First-principles data

YNiGa$_{3}$Ge (space group #107) was studied in DFT (PBE), where its total magnetic moment per atom equals 0.00 μB/atom.
Within DFT (PBEsol), FeMn$_{2}$CSn (space group #123) (+3% uniaxial strain along [100], other dimensions held) is found to have a total magnetic moment per atom of 0.82 μB/atom.
Within r2SCAN meta-GGA, Sr2OsGaO6 (space group Fm-3m) (remark: not the ground state) is found to have a total magnetic moment per atom of 0.30 μB/atom.
Within WC, CrF3 (space group R-3c) is found to have a total magnetic moment per atom of 0.75 μB/atom.
Within DFT (PBE), Fe3CoNi2 (space group Pmmm) (at 2.5 GPa) is found to have a total magnetic moment per atom of 1.76 μB/atom.
Fe2BiAlO6 (space group R3) was studied in mBJ, where its total magnetic moment per atom equals 0.00 μB/atom.
tetragonal perovskite SRO (space group #140) (+3.6% uniaxial strain along [100]) was studied in DFT (PBEsol), where its total magnetic moment per atom equals 0.30 μB/atom. Measurements on unstrained SrRuO3 (GdFeO3-type orthorhombic perovskite, Pnma) find a saturation moment per atom of 0.32 μB (approximate).
nickel germanate (Ni$_{2}$GeO$_{4}$) (space group #227) was studied in PBE+U, where its total magnetic moment per atom equals 0.00 μB/atom.
LaBi$_{2}$FeO$_{6}$ (space group #146) (at 5 GPa) was studied in r2SCAN meta-GGA, where its total magnetic moment per atom equals 0.50 μB/atom.
EuCo$_{2}$Al$_{9}$ (space group #191) (at 15 GPa) was studied in DFT (PBE), where its total magnetic moment per atom equals 0.58 μB/atom.
CaMnBi2 (space group I-4m2) was studied in DFT (PBE), where its total magnetic moment per atom equals 0.00 μB/atom.
Mo4FeCoB4 (space group P4/m) (+1% biaxial strain in the (110) plane) was studied in PW91, where its total magnetic moment per atom equals 0.20 μB/atom.
RuBC (space group #187) was studied in r2SCAN meta-GGA (remark: not the ground state), where its total magnetic moment per atom equals 0.48 μB/atom.
Within PBE+U, BaCr$_{2}$F$_{10}$ (space group #42) is found to have a total magnetic moment per atom of 0.31 μB/atom.
V$_{3}$PdZn$_{8}$ (space group #123) was studied in DFT (PBEsol) (remark: not the ground state; doubtful), where its total magnetic moment per atom equals 0.05 μB/atom.
Within r2SCAN meta-GGA, Ca3RuFeO6 (space group R-3c) is found to have a total magnetic moment per atom of 0.55 μB/atom.
VSnSe$_{4}$ (space group #164) was studied in DFT-LDA, where its total magnetic moment per atom equals 0.18 μB/atom.
Within r2SCAN meta-GGA, Co$_{4}$NiGe (space group #187) (at 5 GPa) is found to have a total magnetic moment per atom of 1.14 μB/atom.
FeBiBr (space group #31) (on the lattice of FeBiI) was studied in DFT (PBEsol), where its total magnetic moment per atom equals 0.68 μB/atom.
Within r2SCAN meta-GGA, CaCo$_{3}$Ir$_{4}$O$_{12}$ (space group #204) is found to have a total magnetic moment per atom of 0.25 μB/atom.
HfCr$_{2}$N$_{3}$ (space group #139) was studied in DFT (PBE), where its total magnetic moment per atom equals 0.90 μB/atom.
FeNiP (space group #6) (+1% biaxial strain in the (010) plane) was studied in DFT (PBE), where its total magnetic moment per atom equals 0.38 μB/atom.
GdGa$_{3}$O$_{6}$ (space group #8) was studied in rSCAN, where its total magnetic moment per atom equals 0.70 μB/atom.
Within DFT (PBEsol), LiMnF$_{3}$ (space group #148) (-1% biaxial strain in the (11-20) plane) is found to have a total magnetic moment per atom of 0.00 μB/atom.